DFT results

Within PBEsol, a Ge-for-Pd substitution (Ge_Pd) in delta-Pd2Al3 (doped with 8.33% germanium) is found to have a mean density of states in a window of roughly ±0.4 eV centred on E_F of 0.210 states/eV per atom.
Within r²SCAN-L, Sn substituting for P (site 1 of 3) in Ga2Al6N5P3 [Cm] (1 in 9) is found to have a mean density of states in a window of roughly ±0.4 eV centred on E_F of 0.118 states/eV per atom.
Hf2ZrN [Cmmm] was studied in N12, where its mean density of states in a window of roughly ±0.4 eV centred on E_F equals 0.530 states/eV per atom.
Mg2TiIr5B2 [P4/mbm] was studied in r2SCAN (remark: doubtful), where its mean density of states in a window of roughly ±0.4 eV centred on E_F equals 0.211 states/eV per atom.
Within rev-vdW-DF2, BaSn2Ge2 [I4/mmm] is found to have a mean density of states in a window of roughly ±0.4 eV centred on E_F of 0.368 states/eV per atom.
Within PBEsol, a neutral Ag vacancy (V_Ag) (site 3 of 3) in Ca4MgAg3 [P4/mmm] (periodic cell with 32 atoms) is found to have a mean density of states in a window of roughly ±0.4 eV centred on E_F of 0.735 states/eV per atom.
La substituting for Ca in CaPtSiGe2 [I4mm] (10% La) was studied in OFR2, where its mean density of states in a window of roughly ±0.4 eV centred on E_F equals 0.330 states/eV per atom.
A neutral Ge vacancy in Ti4Co7Ge6 [Im-3m] (34-atom cell) was studied in AM05, where its mean density of states in a window of roughly ±0.4 eV centred on E_F equals 0.697 states/eV per atom.
Within rMS-RPBEl, a Cd-for-Sn substitution (Cd_Sn) in Ti6PtSn2 [P-62m] (1/6 substitution) is found to have a mean density of states in a window of roughly ±0.4 eV centred on E_F of 1.064 states/eV per atom.
Within HSE06, a neutral Ru antisite on the Ir site (Ru_Ir) in WMoRu4Ir2 [Amm2] (periodic cell with 32 atoms) is found to have a mean density of states in a window of roughly ±0.4 eV centred on E_F of 0.464 states/eV per atom.
Within HSE06+D3(BJ), HfNbSn2S8 [P3m1] is found to have a mean density of states in a window of roughly ±0.4 eV centred on E_F of 0.152 states/eV per atom.
Within PBEsol, a neutral La vacancy (V_La) in Mg4LaCu [P-62m] (periodic cell with 54 atoms) is found to have a mean density of states in a window of roughly ±0.4 eV centred on E_F of 0.654 states/eV per atom.
LaNi6Si4 [P-6m2] was studied in optB88-vdW, where its mean density of states in a window of roughly ±0.4 eV centred on E_F equals 0.570 states/eV per atom.
Within PBEsol, a neutral La vacancy (V_La) (8-fold site) in La3YGa4 [P4/mmm] (periodic cell with 32 atoms) is found to have a mean density of states in a window of roughly ±0.4 eV centred on E_F of 0.680 states/eV per atom.
A Cl-for-S substitution (Cl_S) in Y2SiS [I41/amd] (doped with 6.25% chlorine) was studied in LDA, where its mean density of states in a window of roughly ±0.4 eV centred on E_F equals 0.246 states/eV per atom.
A neutral Si vacancy (V_Si) (next to 4 Ge) in Si4CGe3 [P-4m2] (periodic cell with 64 atoms) was studied in r2SCAN, where its mean density of states in a window of roughly ±0.4 eV centred on E_F equals 0.081 states/eV per atom.